Formula	Symmetry	Case	Method	Remark	Formation energy with Fermi level in mid gap [eV]
RbBe2P3O10	#15	substitutional Al on the Be site (Al_{Be}), optimal growth conditions for forming the defect	r2SCAN with HSE06 band edges	-	0.78
BaSi(PO4)2	C2/m	interstitial O, in the growth that favours it most	r2SCAN with HSE06 band edges	further charges may be stable	2.59